Computed values

compound  space group  system  functional  remark  result
fluorinated monoclinic ZrO2(001), with 7.5 bridging F per nm²  -  etch step HCl(g) → Cl (on 1 Zr) + H (on 1 O) (HCl splitting its H-Cl bond, starting over Zr and O), 1.07 nm² surface cell  r²SCAN+rVV10  not checked against measurements; no saddle was found; the barrier from the intact adsorbed state is unknown  energy barrier measured from the path's initial state 0.00 eV
a single C adatom on Rh(111)  -  -  r²SCAN+rVV10  this method missed its lab check on barriers; the slab's magnetism may be an artefact  E_a for hopping along the fast-diffusion direction 0.694 eV
β-Si3N4(0001) with 6.0 × 10¹⁴ F/cm² and 6.0 × 10¹⁴ NH/cm²  -  etch step (*N)2(*NH)SiF + CF4(g) → (*N)2SiF2 + *NH(CF3) (CF4 breaking the Si-N back bond (to *NH)), 1.50 nm² surface cell  r²SCAN+rVV10  this method missed its lab check on barriers; a structure isn't fully relaxed  activation energy from the adsorbed state 4.45 eV; relative TS energy (separated reactants = 0) 4.17 eV; backward barrier from a reaction intermediate 1.60 eV; overall energy barrier (largest rise from any state to a later one) 4.45 eV
amorphous 2:3:1 indium-gallium-zinc oxide  -  In atom (bonded to 6 O at 2.10 to 2.30 Å), sample 8, generated by quenching, no defect introduced  HSE06 on r²SCAN geometries  such values missed their lab check, which had only other elements; a learned potential made the glass  indium-115 quadrupolar coupling C_Q -153 MHz
Ni(cyclo[CCHCHCHCH])(NO) adsorbed on Ni-terminated δ-Ni2Si(100) (axes b < a < c) precovered with 15.3 Si per nm²  -  1.05 nm² cell  rev-vdW-DF2  the surface itself rearranges; an adsorbed state may be short-lived  smallest bond length between Ni of the adsorbate and Si of the surface 2.32 Å; smallest bond length between C of the adsorbate and Si of the surface 1.89 Å; smallest bond length between N of the adsorbate and Si of the surface 1.81 Å; smallest bond length between O of the adsorbate and Si of the surface 1.73 Å; d_max(Ni-C) within the adsorbate 2.18 Å; maximum C–C bond distance in the adsorbate 1.46 Å
cubic NiSi2  Fm-3m, cubic  C bound to the Ni vacancy  RPBE on rescaled r²SCAN geometries  not checked against measurements  log₁₀(N_vac/N_host) for a trapped C fraction of 0.5 at T = 100 °C -19.4; log₁₀(N_vac/N_host) for a trapped C fraction of 0.5 at T = 400 °C -10.7; log₁₀(N_vac/N_host) for a trapped C fraction of 0.5 at T = 800 °C -6.8
amorphous In-Ga-Zn oxide (In:Ga:Zn = 3:2:1)  -  O atom (of a hydroxyl; neighbours Ga at 2.05 Å (which has 5 O), In at 2.25 Å (3 O), In at 2.28 Å (6 O); H at 1.021 Å; 1.02 Å from the defect) at interstitial H (charge -1; as a hydroxyl; nearest metals Ga at 2.3 Å, Ga at 2.5 Å, In at 2.6 Å, In at 3.1 Å and In at 3.2 Å)  LAK ΔSCF on r²SCAN geometries  a learned potential made the glass; metals trap two of the electrons, and in HSE06 such forms are almost never as stable as charge +1; includes a lasting rearrangement of the glass; without the cell's charged background, about 0.2 eV higher per unit of positive charge  O 1s binding energy relative to the average for oxygen in the defect-free film 0.62 eV
monoclinic HfO2  -  Si_Hf-Si_Hf, charge -1, spin 1/2, about C1 symmetry, nucleus: O with 3 Hf at 2.11 to 2.21 Å, 2.59 Å from the atom with the most spin  HSE  this charge is never the stable one  ¹⁷O principal hyperfine coupling constant (smallest in magnitude) -33.2 MHz; principal component of A(¹⁷O) with the second-largest magnitude -33.3 MHz; largest-magnitude principal value of the ¹⁷O hyperfine tensor -53.9 MHz; core contribution to the ¹⁷O Fermi contact term 4.96 MHz
bare TiN(111), ending in Ti  -  surface Ti atom (bonded to 3 N, and to O and Ru of the adsorbate; 0.2 Å above the adsorbate-free surface's top heavy atom) beside reacted RuO4 (split into Ru (on Ti) and 4 × O (on Ti)), adsorbed at a surface density of 1.08 × 10¹⁴ per cm²  PBEsol ΔSCF on r²SCAN+rVV10 geometries  its lab check passed, but had no case like this; its calibration, in a metal, may not carry over; other products may be lower  Ti 2p3/2 binding energy (referenced to the Fermi level, calibrated to one measured line) 454.63 eV
product complex of the gas-phase protolysis Sc(Me-amd)Cp2 + CH3OH → Sc(CH3O)Cp2 + HMe-amd  -  singlet; HMe-amd: N,N'-dimethylacetamidine, Me-amd: N,N'-dimethylacetamidinate  ωB97X-D3(BJ)  -  scissile Sc–N bond distance 2.30 Å; Sc-N MBO (bond broken on reaction) 0.45; scissile H–O bond distance 1.70 Å; H-O MBO (bond broken on reaction) 0.12; Sc–O separation for the bond created by the reaction 1.97 Å; MBO(Sc–O) for the bond formed during the reaction 0.68
dissociation of adsorbed CH3OH into adsorbed CH3 and adsorbed OH on Mo(321) bearing 1.8 acetylacetonate ligands per nm²  -  1.67 nm² cell, acac: acetylacetonate  rev-vdW-DF2  not checked against measurements; the layer has a lower arrangement that the search missed  Δ_rE for separately adsorbed species -2.21 eV
bare rutile SnO2(110)  -  ligand transfer O* + MoF6 → O-MoF5* + F*, which hands F to a top Sn atom (originally bonded to 5 O), 1.29 nm² cell  RPBE//r²SCAN+rVV10  not checked against measurements; a higher saddle may lie on the way; sensitive to the slab's thickness; the saddle may be that of another motion  activation energy from the adsorbed state -0.11 eV; transition-state energy vs. reactants at infinite separation -0.09 eV; backward reaction barrier 0.62 eV; overall barrier (largest rise from any state to a later one) 0.01 eV
the reaction IrCp(CO)2* → IrCp(CO)* + CO* on Ir(211) precovered with 1.6 (Cp) per nm²  -  1.82 nm² cell  rev-vdW-DF2  -  Ir-C separation at the saddle point for the dissociating bond 2.32 Å; rigid-slab imaginary frequency at the first-order saddle point, given as a positive number 157 cm⁻¹; Bader charge on the adsorbate in the transition state (net) -0.40 e; zero-point energy correction to the forward activation energy -0.02 eV
wurtzite AlN  -  C_N-B_Al, charge -1, Cs symmetry, atom: the defect's C, with 1 B and 3 Al as neighbours  r²SCAN  -  largest principal self-force constant with all other atoms frozen 26.1 eV/Å²; second-largest eigenvalue of the single-atom Hessian (all other atoms frozen) 22.5 eV/Å²; smallest eigenvalue of the on-site force-constant matrix with all other atoms held fixed 21.0 eV/Å²
aqueous Si–Ge oxidation reaction between H2SO5 and the SiH(GeH3)2–GeH3 molecular cluster model of SiGe  -  3 extra explicit H2O, preassociated etchant at 1 mol/L, concerted oxidation  r²SCAN-D4/SMD//B3LYP-D4  this method missed its lab check; the change with temperature is unreliable; another saddle is lower in this method; ωB97M-V's barriers for Ge and SiGe are far above those from measured etch rates  log10(k_Eyring/s⁻¹) per bond at 80 °C with 1 mol/L pre-associated etchant -3.4; log10(k_Eyring/s⁻¹) per bond at 130 °C with 1 mol/L pre-associated etchant -2.6
slab model of the tetragonal ZrO2 (101) surface (P42/nmc, free-standing, 6 cation layers)  -  3.6 × 3.6 × 5.2 Å cell setting, bare surfaces, 2 Zr replaced by Sm in the topmost cation layer and 1 O removed from the slab per 45 Å² cell  one-shot HSE06 on r²SCAN+rVV10 orbitals and geometries  not checked against measurements  E_sol(Sm), bixbyite Sm2O3 consumed, monoclinic ZrO2 released -0.850 eV per Sm
polar Pca2₁ HfO2 with cation-site Y and anion-site F fractions of 3.12% and 1.56% respectively  -  0 GPa, Hf31YO63F quasirandom supercell, single configuration, single domain, 1-axis on the long axis, 3-axis on the polarization vector as defined from cubic fluorite  r²SCAN+rVV10  not checked against measurements  piezoelectric coefficient d33 -2.1 pm/V; piezoelectric coefficient d31 -2.5 pm/V; piezoelectric coefficient d32 -1.8 pm/V; piezoelectric coefficient d15 -2.4 pm/V; piezoelectric coefficient d24 6.5 pm/V; effective thin-film piezoelectric constant d33,f, clamped in plane, along c -3.44 pm/V
amorphous 5:1:3 indium-gallium-zinc oxide  -  In atom (bonded to 5 O; to 6 O without the defect; 2.17 Å from the defect) at an O vacancy (charge 0; the missing O was bonded to 3 In and 1 Zn; nearest metals Zn at 1.7 Å, In at 2.0 Å, In at 2.2 Å, In at 2.8 Å and Zn at 3.0 Å)  LAK on r²SCAN geometries  such values missed their lab check, which had only other elements; a learned potential made the glass; it may ionize in a larger cell  indium-115 quadrupolar coupling C_Q 138 MHz
densified form of amorphous SiO2  -  reaction Si-O + H2 → Si-H + H-O of one molecule with one Si-O bond, lowest of all such bonds tested  r²SCAN on r²SCAN+rVV10 geometries  the same calculation in r2SCAN+rVV10 missed its lab check on reaction energies; the glass is a bond-switching model  net reaction energy E_rxn (reference: molecule in vacuum and empty glass matrix, negative values favorable) 0.40 eV
gaseous VCl3(NHMe)  -  name: trichloro(methylamido)vanadium  G0W0@ωB97X-D3(BJ)//ωB97X-D3(BJ)  not checked against measurements  electron binding energy of occupied level 1, numbered downward from the highest with degenerate levels taken together 9.4 eV; electron binding energy of occupied level 2, numbered downward from the highest with degenerate levels taken together 10.3 eV; electron binding energy of occupied level 3, numbered downward from the highest with degenerate levels taken together 10.5 eV; electron binding energy of occupied level 4, numbered downward from the highest with degenerate levels taken together 11.3 eV; electron binding energy of occupied level 5, numbered downward from the highest with degenerate levels taken together 11.8 eV; electron binding energy of occupied level 6, numbered downward from the highest with degenerate levels taken together 12.1 eV
amorphous-phase Ga2O3  -  H atom (neighbours Ga at 1.57 Å (which has 3 O), Ga at 1.85 Å (4 O); nearest O at 2.28 and 2.29 Å) at interstitial H (charge -1; as H on metal; nearest metals Ga at 1.6 Å, Ga at 1.8 Å, Ga at 2.8 Å, Ga at 2.8 Å and Ga at 3.0 Å)  LAK on r²SCAN geometries  such values missed their lab check, which had only other elements; a learned potential made the glass; usually not the lowest form at this charge; includes a lasting rearrangement of the glass  C_Q (e²qQ/h) of ²H 0.093 MHz; quadrupolar asymmetry 0.22
a-Ga-Zn-O (cation ratio Ga:Zn = 2:1)  -  O atom (neighbours Ga at 1.86 Å (which has 5 O), Ga at 1.87 Å (4 O), Zn at 1.94 Å (3 O); 2.48 Å from the defect) at an O vacancy with one H 2.8 Å away (charge -1; as H on metal; the missing O was bonded to 2 Ga and 1 Zn; the metals nearest to the vacant site are Ga at 1.5 Å, Ga at 1.5 Å, Zn at 2.6 Å, Ga at 3.5 Å and Zn at 3.5 Å)  r²SCAN ΔSCF  not checked against measurements; a learned potential made the glass; metals trap two of the electrons; without the cell's charged background, about 0.2 eV higher per unit of positive charge  O 1s binding energy relative to the average for oxygen in the defect-free film -0.78 eV
adsorbate-free cubic-phase TaN(100) with structural distortion  -  C atom (bonded to 3 H and C; one of 3 alike) of intact adsorbed AlEt3, adsorbed at a surface density of 0.65 × 10¹⁴ per cm²  r²SCAN on r²SCAN+rVV10 geometries  the thin slab distorts; the surface is metastable, as it has a lower form  initial-state Bader charge of C (no core hole) 0.06 e; Bader charge of C with the core hole (hole charge included) -1.09 e; number of electrons gained by the adsorbate on core-hole formation from Bader analysis, which overestimates the charge transfer 0.40; CLS_max − CLS_min for C 1s over like atoms (initial state) 0.36 eV
Si3H8* dissociation into SiH3SiH2SiH2* and H* on Si-terminated Mo3Si(110) with 8.9 preadsorbed Cl atoms per nm²  -  surface cell area 1.35 nm²  RPBE//rev-vdW-DF2  the surface itself rearranges; the layer rearranges into a higher form than its reference, and a lower one may exist; an adsorbed state may be short-lived; the barrier may be too high, as the path starts above the reactants' lowest state; the saddle has no imaginary mode on a rigid slab; the barrier may be too low, as DFT didn't follow the whole path  reverse activation barrier from the separately adsorbed products 1.35 eV